1. amorphous phase of ZrO2, reaction Zr-O + H2O → Zr-OH + H-O of one molecule with one Zr-O bond, single typical site: bond length 2.05 Å, Zr under attack with 6 O neighbors, departing O with 3 Zr neighbors and angles to the bond of 99° and 125°: transition-state theory on r2SCAN+rVV10 (remark: not checked against measurements; a learned potential made the glass; other bonds change too; the search is unsure in glasses with a metal; includes the molecule's move from another atom, where it may react more easily; the attacked bond doesn't fully break; no tunnelling or back reaction) intrinsic rate constant at 400 °C with the molecule in place at the bond (log10 of the value in s⁻¹) 6.8, intrinsic rate constant at 900 °C with the molecule in place at the bond (log10 of the value in s⁻¹) 9.6
2. clean (100) surface of TiN, C atom (in CH3O2S; bonded to 3 H and S) of reacted MeSO3H (split into CH3O2S (on Ti) and OH (on Ti)), surface coverage 0.86 nm⁻²: r2SCAN ΔSCF on r2SCAN+rVV10 geometries (remark: its lab check passed, but had no case like this; other products may be lower; the hole is probably overscreened in this small cell) C 1s binding energy (referenced to the Fermi level, calibrated to one measured line) 286.10 eV
3. Si(001)-(2×1) with no spectator adsorbates around the reaction site, reaction Si2H5* → SiH2* + SiH3* (decomposition of an adsorbed fragment; the group's SiH3 moves to a surface Si atom that is three or more bonds from its site, and its Si atom bonds to a surface Si atom that is two bonds from its site) at the two atoms of one dimer (Si-Si2H5 and Si-H), slab model with a 2.36 nm² lateral cell: r2SCAN+rVV10 (remark: a state with two lone dangling bonds may have a lower, spin-polarized form; other bonds change too) zero-point correction to ΔE_rxn 0.03 eV
4. CuAl2 (space group I4/mcm), substitutional In on the Cu site, rich limits from the elemental reference phases or the onset of spontaneous vacancy formation, neglecting secondary compound phases: PBEsol on r2SCAN geometries (remark: not checked against measurements) defect formation energy of dissolved In, Cu-rich chemical potentials, bulk In reference 1.90 eV, defect formation energy of dissolved In, Al-rich chemical potentials, bulk In reference 1.38 eV
5. CHCHCO/Ni(111) adsorption system: optB88-vdW//rev-vdW-DF2 (remark: the same calculation in rev-vdW-DF2 missed its lab check) reaction energy to form it from the gases CH4, H2O and H2 3.64 eV
6. Si–Cl bond-breaking reaction in the aqueous acid hydrolysis of SiCl2(OH)-Cl by H3O⁺, 1 M etchant, 3 more waters treated explicitly, associative channel: DLPNO-CCSD(T)/CBS//B3LYP-D4 plus ωB97M-V/SMD solvation (remark: this method missed its lab check; probably too high, as the hydronium must stay beside the bond) Δ‡G at 25 °C (greatest increase from the reactants or any preceding local minimum) 78.6 kJ/mol, log10(k_Eyring/s⁻¹) per bond at 25 °C with 1 mol/L etchant -1.0
7. hydroxylated m-HfO2(-111) with terminal and bridging OH coverages of 2.3 and 2.3 nm⁻², respectively, etch step *Hf + *OH + HCl(g) → *Hf-Cl + H2O(g) (HCl turning OH into H2O), periodic surface cell, 1.31 nm² in area: RPBE//r2SCAN+rVV10 (remark: not checked against measurements; a barrierless path may exist; a lower path may exist; other bonds change too) activation energy of the reverse reaction, measured from the adsorbed products 0.77 eV
8. 2H-WS2 (P63/mmc) doped on the S site to N/(N + S) = 6.25% (2.3×10²¹ cm⁻³), bulk layered structure, periodically repeated neutral impurities, r2SCAN+rVV10 lattice of the pure host, spin-orbit coupling not included: LAK on r2SCAN+rVV10 geometries (remark: not checked against measurements; its carriers are neither clearly free nor bound) energy of the conduction valley at 0.25 of the way from K to H relative to the band edge (undoped host) 0.164 eV, change on doping in the energy of the conduction valley at 0.25 of the way from K to H relative to the band edge -0.254 eV
9. gas-phase reaction MnF → Mn + F: r2SCAN-D4//PBE0-D3(BJ) bond dissociation enthalpy at 298 K 502.6 kJ/mol
10. melt-quenched amorphous InGaZnO4 (quench rate 3 K/ps), O atom (bonded to 2 In, 1 Ga and 1 Zn at 1.91 to 2.20 Å), quenched, defect-free, sample ID 1: HSE06 on r2SCAN geometries (remark: such values missed their lab check; a learned potential made the glass) C_Q (e²qQ/h) of ¹⁷O 3.98 MHz
11. amorphous SiO2 surface with 4.1 OH groups per nm², band of the Si-O stretch of OH bonded to Hf and Si (mixed with the bend of OH bonded to Si; one mode per cell) at the reacting site after the step O-H* + HfCl4 → O-HfCl3* + HCl, computational cell 1.5 nm² in area: rev-vdW-DF2 (remark: such values missed their lab check in r2SCAN+rVV10; one small patch, and a learned potential made the glass; the product may have lower forms) band position (harmonic approximation) 821 cm⁻¹
12. an isolated pair of neutral Fe and Hf atoms, lowest electronic state found, classical scattering by the repulsive part of the potential, by centre-of-mass energy: scalar-relativistic ωB97M-V (remark: not checked against measurements) momentum transfer cross-section σ_mt at a collision energy of 100 eV 3.78 Å², momentum transfer cross-section σ_mt at a collision energy of 300 eV 2.53 Å², momentum transfer cross-section σ_mt at a collision energy of 1000 eV 1.50 Å², momentum transfer cross-section σ_mt at a collision energy of 3000 eV 0.837 Å²
13. amorphous In-Zn oxide (In:Zn = 1:1), In atom (bonded to 5 O; to 4 O without the defect; 2.88 Å from the defect) at interstitial H (charge -1; as a hydroxyl; nearest metals In at 2.6 Å, Zn at 2.6 Å, In at 2.6 Å, Zn at 2.7 Å and In at 2.9 Å): HSE06 on r2SCAN geometries (remark: such values missed their lab check, which had only other elements; a learned potential made the glass; it may ionize in a larger cell; metals trap two of the electrons, and in HSE06 such forms are almost never as stable as charge +1) ¹¹⁵In nuclear quadrupole coupling constant (C_Q) 285 MHz
14. a-Si3N4 with 4.3 NH2/nm² and 4.3 NH/nm², reaction [C5HF6O2]* + Hf(NMe2)4 → NMe2* + [C5HF6O2]Hf(NMe2)3 (Hf(NMe2)4 = tetrakis(dimethylamido)hafnium) at a full inhibitor layer of hexafluoroacetylacetone (enol) (bound by Hhfac + NH2* → C5HO2F6* + NH3; 1.7 per nm²), less one molecule per cell,, in-plane cell area 1.16 nm², pressure of the gas 10 Pa: transition-state theory on rev-vdW-DF2//r2SCAN+rVV10 (remark: not checked against measurements; from a constrained structure, not a true saddle; its edge-sharing tetrahedra may be unusually reactive; one patch of a glass that a learned potential made; the slab has a lower form; with estimated vibrations) log10 of the site-normalised net rate (s⁻¹) at 150 °C, parallel reactions not considered -24.7, log10 of the site-normalised net rate (s⁻¹) at 250 °C, parallel reactions not considered -20.8, log10 of the site-normalised net rate (s⁻¹) at 350 °C, parallel reactions not considered -18.2
15. the reaction CCN* → CN* + C* on Si-terminated tetragonal WSi2(112): optB88-vdW//rev-vdW-DF2 (remark: the same calculation in rev-vdW-DF2 missed its lab check) forward barrier E_a,fwd, referenced to the adsorbed reactant 1.60 eV
16. CH2F2 on a (2×2)-O overlayer at hcp hollows on Ru(0001), θ_O = 1/4 ML, coverage 0.99 × 10¹⁴ cm⁻², molecular state: r2SCAN+rVV10 surface deformation energy 0.01 eV, ΔE_def of the adsorbate 0.04 eV, adsorbate-slab interaction energy, excluding deformation energies -0.57 eV, dispersion component of the adsorption energy from the nonlocal correlation functional -0.22 eV, zero-point energy change upon adsorption (ΔZPE) 0.02 eV, harmonic wavenumber of the highest-frequency adsorbate mode 3139 cm⁻¹
17. gaseous Pd(allyl)(NH2)⁻, doublet, anion of: (allyl)(amido)palladium: ωB97X-D3(BJ) Hirshfeld atomic charge of Pd 0.33 e, allyl Hirshfeld charge -0.75 e, q_Hirshfeld(NH2 ligand) -0.58 e, Hirshfeld atomic spin population of palladium 0.57, Hirshfeld spin population on the allyl ligand 0.33, spin population of the amido fragment from Hirshfeld analysis 0.10
18. gaseous GaMeI⁺, singlet, cation of: iodo(methyl)gallium: ωB97X-D3(BJ) Hirshfeld atomic charge of Ga 0.73 e, Hirshfeld charge of the methyl ligand 0.10 e, Hirshfeld atomic charge of I 0.17 e
19. amorphous In-Ga-Zn oxide (In:Ga:Zn = 1:3:6), O atom (bonded to 1 In and 3 Zn at 1.95 to 2.07 Å), defect-free, quenched sample 1: LAK on r2SCAN geometries (remark: such values missed their lab check; a learned potential made the glass) C_Q (e²qQ/h) of ¹⁷O -3.31 MHz
20. gaseous GaCl3(NH3)⁻, doublet, in loosely held pieces, anion of: amminetrichlorogallium: ωB97X-D3(BJ) Hirshfeld atomic charge of Ga 0.16 e, Hirshfeld atomic charge of each Cl -0.36 e, Hirshfeld atomic spin population of gallium 0.69, Hirshfeld spin population ρ_spin of each Cl 0.10
21. gaseous RuMe(CO)2⁺, singlet, cation of: dicarbonyl(methyl)ruthenium: ωB97X-D3(BJ) center-to-ligand d_min(Ru–C) 1.846 Å, longest Ru(center)–C(ligand) distance 1.999 Å, smallest C–Ru–C bond angle 88 deg, max. bond angle C-Ru-C 93 deg
22. bare Mo(110), reaction MoO2Cl2 → MoO2Cl* + Cl* at a full inhibitor layer of methanesulfonic acid (bound by MeSO3H → CH3SO3* + ½ H2; 5.9 per nm²), 1.54 nm² cell, gas at 10 Pa: transition-state theory on rev-vdW-DF2//r2SCAN+rVV10 (remark: not checked against measurements; from a constrained structure, not a true saddle; the inhibitors move aside, over an unknown barrier; the top may be a constrained point on the way into the layer; with estimated vibrations) log10 of the first-order rate constant for reaction of the adsorbed species, in s⁻¹, at 400 °C 3.9
23. [Zn(HO2)(OH)(H2O)3] dissolved in water, distorted trigonal bipyramidal, singlet, ligand bound by 1 O, protonated at O; ligand, in any protonation state: peroxide: ωB97M-V/SMD//B3LYP-D4 with no outer waters Wiberg bond index (WBI) for Zn–O(ligand) 0.20, Zn–OH Wiberg bond index 0.25, lowest Zn–OH2 Wiberg bond index 0.07, maximum Zn–OH₂ Wiberg bond index 0.10
24. Ca,Mo-codoped polar orthorhombic ZrO2 (Pca2₁) with 3.12% Ca and 3.12% Mo on the cation sites, zero external stress, single Zr30CaMoO64 SQS cell, concerted ferroelectric switching via tetragonal geometry: r2SCAN+rVV10 mean anion shift relative to the cation sublattice 0.567 Å, effective charge per anion over the polarization reversal path -1.97 e
25. wurtzite-structure AlN containing 16.7 at.% gallium and 16.7 at.% lanthanum relative to total cations, zero pressure, one Al32Ga8La8N48 SQS, single-domain state: HSE (remark: not checked against measurements) piezoelectric tensor element e33 1.15 C m⁻², piezoelectric tensor element e31 -0.54 C m⁻², piezoelectric tensor element e15 -0.50 C m⁻², e31,f -0.92 C m⁻²
26. uncovered (111) face of CoSi2 with a terminal silicon–cobalt–silicon trilayer, Se atom (in HSe; bonded to H, and to Si and Co of the surface) of reacted H2Se (split into HSe (on Co and Si) and H (on Co)), surface coverage 0.91 nm⁻²: r2SCAN ΔSCF on r2SCAN+rVV10 geometries (remark: not checked against measurements; other products may be lower) E_B(Se 3d5/2) + Φ(adsorbate-free surface) − E_B(Se 3d5/2 of Se bonded to 2 H in gas-phase H2Se) -2.25 eV, initial-state component of the Se 3d5/2 XPS chemical shift with respect to Se coordinated by 2 H in gaseous H2Se, after addition of the adsorbate-free substrate's work function 1.53 eV, core-hole screening part of ΔE_B(Se 3d5/2) relative to Se coordinated by 2 H in H2Se(g), with the adsorbate-free work function Φ added -3.78 eV
27. gaseous [ZnClI]2: PBE0-D3(BJ) molecular dipole moment 0.01 D, highest occupied molecular orbital eigenvalue, ε_HOMO -7.74 eV, computed HOMO/LUMO gap, ΔE_H-L 5.83 eV, zero-point energy (ZPE) 12.0 kJ/mol, molar entropy under standard conditions of pressure, 298 K 446 J/(mol K), strongest infrared absorption peak, harmonic wavenumber 316 cm⁻¹
28. atomic F adsorbed on Si-terminated C54-TiSi2(111): detailed balance with unit sticking on rev-vdW-DF2 (remark: this method missed its lab check on binding energies) log10 of the desorption rate constant in s⁻¹ at 200 °C -38.6, log10 of the desorption rate constant in s⁻¹ at 300 °C -29.4, log10 of the desorption rate constant in s⁻¹ at 400 °C -22.9
29. lone gold adatom on suspended monolayer 1H-MoSe2 with one oxygen dopant replacing an Se atom of the upper face: r2SCAN+rVV10 (remark: this method missed its lab check) binding energy at the most stable site, relative to the free atom (positive = bound) 1.02 eV, saddle-point energy for passing through, measured from the free-atom limit 2.45 eV, energy change on moving one Au atom from the bulk to its most stable site 2.80 eV, relative energy of the pass-through transition state (zero: Au atom in its bulk) 6.26 eV, energy change from an adatom on the pristine sheet to the most stable site 0.02 eV, energy difference between the penetration transition state and an adatom on the pristine sheet, positive if the transition state is higher 3.48 eV
30. Hf0.5Zr0.5O2 (polar orthorhombic Pca2₁) doped with Sc on 6.25% of the cation sublattice and charge-balanced by vacancies on 1.56% of O sites, (001) film, biaxial strain ε = -1%, one quasi-random cation arrangement in a Hf15Zr15Sc2O63 cell: HSE06 on r2SCAN+rVV10 geometries (remark: not checked against measurements) computed VBM–CBM gap (counting any defect levels) 5.03 eV
31. wurtzite BeO (space group P6_3mc), substitutional Cr on the Be site, 1 × 10^20 defects per cm^3, each with charge -1 and 5 unpaired electrons, no scattering by free carriers, mean over crystal directions: HSE06 (partly with r2SCAN force constants) + T-matrix and Boltzmann transport (remark: the same calculation in r2SCAN missed its lab check on dopants that give free carriers; the defect's scattering is probably a little low; leaves out scattering by the defect's spin or reorientation) lattice contribution to the thermal conductivity at 200 K 205 W/m·K, lattice contribution to the thermal conductivity at 400 K 131 W/m·K, lattice contribution to the thermal conductivity at 600 K 96.1 W/m·K
32. [Zr(C3H2O4)(OH)3(H2O)]- (solvent: water), distorted octahedral, singlet, ligand bound by 2 carboxyl O; ligand, in any protonation state: malonate: B3LYP-D4/C-PCM with no outer waters shortest Zr–O bond distance to the ligand's carboxyl O 2.164 Å, longest bond distance between Zr and a carboxyl O of the ligand 2.174 Å, shortest Zr–O(hydroxide) distance 2.010 Å, greatest zirconium–oxygen distance to coordinated OH⁻ 2.018 Å, Zr–OH2 bond length 2.396 Å